| compound | system | functional | remark | F–Ge bond length to the surface [Å] | H···acceptor distance of the hydrogen bond accepted from F [Å] | height above the topmost non-hydrogen atom of the adsorbate-free surface [Å] |
|---|---|---|---|---|---|---|
| H/Ge(100)-(2×1) (1 ML, one H per dimer atom) | F atom (bonded to Ge of the surface; accepting an H bond from F) of reacted F2 (split into HF (with H from the slab, with no bond to the surface) and F (on Ge)), at a coverage of 0.78/nm² | r2SCAN+rVV10 | other products may be lower | 1.81 | 1.60 | 1.5 |